HISS gives tetragonal Co1 Ni1 Pd2 in P4/mmm (remark: doubtful: it relaxed to a cell whose proportions differ from the given one's by over 8%) an electronic DOS in a window of about ±0.2 eV centered on the Fermi energy of 0.353 states/eV per atom, a spin polarization P close to the Fermi level of -55.21 % and a largest single-site spin moment (m$_{max}$) of 2.135 Bohr magnetons. r2SCAN predicts that ScLa in P-6m2 has an electronic DOS in a window of about ±0.2 eV centered on the Fermi energy of 1.917 states/eV per atom, a ⟨v$_F$⟩ of 2.259 10⁵ m/s, an intraband plasma frequency ω$_p$ (isotropic average) of 3.119 eV, a Drude plasma frequency for light polarized in the basal plane of 3.272 eV, a c-axis Drude plasma frequency of 2.788 eV and a ⟨ρλ⟩ (orientational average) of 16.41 10⁻¹⁶ Ω m².